Task: estimate the transition-state theory on optB88-vdW//r2SCAN+rVV10 result for the reaction Hf(NMe2)4 → Hf(NMe2)3* + NMe2* (Hf(NMe2)4 = tetrakis(dimethylamido)hafnium) at a full inhibitor layer of butanal (bound by butanal → C4H7O* + ½ H2; 5.9 per nm²) on bare Mo(110) (1.54 nm² cell, gas at 10 Pa) (remark: not checked against measurements; from a constrained structure, not a true saddle; with estimated vibrations).
Answer: log10 of the surface reaction rate constant relative to the adsorbed state, k in s⁻¹, T = 250 °C -46.5